DFT results

BaSrZrTiO6 (space group Pmm2), +1.5% [001] uniaxial strain, lateral dimensions fixed; vdW-DF-C09; electron effective mass: 0.60 m_e